DFT results

hybrid DFT (HSE06) run on zinc-blende GaAs, V(Ga)-mediated Hf(Ga) diffusion, path: the lowest for long-range travel, charge -2 (remark: a rival form or path lies close; the same calculation in r2SCAN missed its lab check) finished: ΔV_m (> 0 if the migration barrier rises under compression) = 1.6 Å^3, biaxial strain sensitivity of the activation energy for migration, (001) plane, tension positive, signed minimum over orientations = -56 meV/%, highest slope of migration energy vs. tensile biaxial strain in the (001) plane among hop orientations = 46 meV/%, minimum strain derivative of the migration barrier over orientations, uniaxial stress along [110] (tensile strain positive) = -38 meV/%, highest change in migration barrier per unit tensile strain over all orientations, uniaxial stress along [110] = 47 meV/%
DFT-PBEsol run on cubic Ag in Fm-3m, cubic, V(Ag)-mediated Nb(Ag) diffusion, path: the lowest for long-range travel (remark: a rival form or path lies close; this method missed its lab check) finished: ΔV_m (> 0 if the migration barrier rises under compression) = 1.8 Å^3, biaxial strain sensitivity of the activation energy for migration, (111) plane, tension positive, signed minimum over orientations = -30 meV/%, highest slope of migration energy vs. tensile biaxial strain in the (111) plane among hop orientations = 0 meV/%, minimum strain derivative of the migration barrier over orientations, uniaxial stress along [100] (tensile strain positive) = -73 meV/%, highest change in migration barrier per unit tensile strain over all orientations, uniaxial stress along [100] = 34 meV/%